First-principles data

| Formula | Case | Method | net spin within the atom's Voronoi cell [electrons] |
|---|---|---|---|
| diamond cubic silicon | point defect $\mathrm{Fe_{i}}$, charge 0, spin 1, about Td symmetry, nucleus: Fe with 10 Si at 2.39 to 2.74 Å, part of the defect and with the most spin | DD-PBE0 on HSE06 geometries | 2.061 |